A neutral Te-on-Mn antisite (next to 6 Te) in Mn3SeTe2 in P-3m1 (24-atom cell, from the pure elements) was studied in LDA (remark: doubtful: it includes the strain energy of another functional's geometry), where its E_f equals 0.1 eV.
Within r²SCAN, a (111) film of Al (about 12 Å thick, with Ti for the outermost Al) is found to have a N(E) within ~0.2 eV of E_F of 0.584 states/eV per atom, a spin polarization near the Fermi level of 35.08 % and a largest atomic spin magnetic moment of 0.815 Bohr magnetons.
A (10-10) slab of cinnabar-type mercury(II) telluride (15.1 Å thick film) was studied in GGA-PBE, where its specific surface energy equals 0.1 J/m2.
The (11-20) surface of SnP in P-3m1 (8.3 Å film) was studied in BLYP (remark: doubtful: it includes the strain energy of another functional's geometry), where its specific surface energy equals 0.3 J/m2.